## KCl₅ (P-1)
rev-vdW-DF2 results
net magnetization: 0.00 μB per atom